LC-ωPBE-D3(BJ)/SMD//B3LYP-D4 with no outer waters and a literature proton hydration energy run on reaction [BF2(OH)(H2O)](aq) ⇌ [BF2(OH)2]⁻(aq) + H⁺(aq) (remark: the same calculation in ωB97M-V/SMD missed its lab check; the method's mean absolute error on like measurements is 4.1 log units) finished: −log Ka at 25 °C = 0.0